* Hf<sub>3</sub>ZrO<sub>8</sub> [I-42m], Va<sub>O</sub><sup>0</sup> defect (10-fold site), supercell size: 24 atoms, reference: pure elements: PBEsol defect formation energy 6.1 eV
* Mo<sub>2</sub>S<sub>3</sub>Se [Pm], Va<sub>Mo</sub><sup>0</sup> defect (next to 4 S and 2 Se), supercell size: 36 atoms, reference: pure elements: r²SCAN+D3(BJ)-ATM defect formation energy 7.0 eV
* TiBrCl [P4/nmm], Va<sub>Cl</sub><sup>0</sup> defect, supercell size: 24 atoms, reference: pure elements: LDA defect formation energy 3.5 eV
* NbMoN<sub>2</sub> [P3m1], Va<sub>Mo</sub><sup>0</sup> defect (site 1 of 2), supercell size: 32 atoms, reference: pure elements: PBE defect formation energy 2.2 eV
* In<sub>3</sub>GaSe<sub>3</sub>S [P3m1], Va<sub>Ga</sub><sup>0</sup> defect, supercell size: 32 atoms, reference: pure elements: PET-OMat-S+D3(BJ) (machine-learned potential) defect formation energy 2.0 eV
* CsKAg<sub>4</sub>Cl<sub>4</sub>IBr [Pm], O<sub>i</sub><sup>0</sup> defect, supercell size: 24 atoms, reference: pure elements: PBE+D3 (remark: doubtful: it includes the strain energy of another functional's geometry) defect formation energy 0.8 eV
* rutile iridium(IV) oxide, Va<sub>O</sub><sup>0</sup> defect, 24-site supercell, μ_Ir at the Ir-rich limit: MACE-MPA-0 (machine-learned potential) defect formation energy 2.5 eV
* ZrTiGe<sub>2</sub> [Pmma], Ge<sub>Zr</sub><sup>0</sup> defect, supercell size: 32 atoms, reference: pure elements: BLYP (remark: doubtful: it includes the strain energy of another functional's geometry) defect formation energy 2.5 eV
* TiSiC<sub>2</sub> [P3m1], Va<sub>C</sub><sup>0</sup> defect (next to 1 Si and 3 Ti), supercell size: 36 atoms, reference: pure elements: LDA (remark: doubtful: it includes the strain energy of another functional's geometry) defect formation energy 1.1 eV
* β-tritin tetranitride, Va<sub>N</sub><sup>0</sup> defect (site 1 of 2), 28-site supercell, μ_Sn at the Sn-rich limit: PET-OMat-S (machine-learned potential) defect formation energy 1.2 eV
* CoNiSi<sub>4</sub> [P-1], Va<sub>Ni</sub><sup>0</sup> defect, supercell size: 36 atoms, reference: pure elements: PET-OMat-S (machine-learned potential) defect formation energy 2.5 eV
* Co<sub>2</sub>ZrSi<sub>2</sub> [I4/mmm], Co<sub>Si</sub><sup>0</sup> defect, supercell size: 25 atoms, reference: pure elements: MACE-MPA-0 (machine-learned potential) defect formation energy 2.0 eV